{"compound": "Bi2O6W", "space_group": "Aea2", "system": "8 GPa", "method": "PBEsol", "frequency of the lowest Γ-point optical mode (negative values denote imaginary frequencies) [1/cm]": -116.4, "average electronic part of the relative permittivity": 6.873, "zero-frequency electronic refractive index (directional average)": 2.622}
{"compound": "VB2", "space_group": "P63/mmc", "method": "HSE06", "frequency of the lowest Γ-point optical mode (negative values denote imaginary frequencies) [1/cm]": 159.3}
{"compound": "AlCaLi2S4", "space_group": "I-42m", "method": "PBEsol", "frequency of the lowest Γ-point optical mode (negative values denote imaginary frequencies) [1/cm]": 123.8}
{"compound": "B11 CuTi", "system": "+4.5% shear, axes [100] and [001]", "method": "HISS", "frequency of the lowest Γ-point optical mode (negative values denote imaginary frequencies) [1/cm]": 177.2}